hexagonal Mg₂In in P6̄2m, #189 / PBEsol+D3 (remark: doubtful: it includes the strain energy of another functional's geometry) / energy of formation: -0.16 eV per atom
hexagonal Lu₂CN₂O₂ in P6₃/mmc, #194 / r2SCAN meta-GGA / energy of formation: -2.39 eV per atom
tetragonal NaPtPO₄ in I4/mcm, #140 / WC / energy of formation: -1.60 eV per atom
HfTiSi in Ima2 / DFT-LDA (remark: doubtful: it includes the strain energy of another functional's geometry) / energy of formation: -0.72 eV per atom
orthorhombic GaAl₂P₂Sb in Imm2, #44 / LAK / energy of formation: -0.48 eV per atom
rhombohedral NaGaIn₂Br₆ in R3̄, #148 / DFT-LDA / energy of formation: -1.20 eV per atom
monoclinic Cs₂KLa₃Te₆ in C2/m, #12 / PET-MAD-S 1.6 (machine-learned potential) / energy of formation: -1.80 eV per atom
monoclinic ordered Mg₂In₀.₅Ga₀.₅SbN₄ in Pm, #6 / SevenNet-0 (machine-learned potential) / energy of formation: -0.37 eV per atom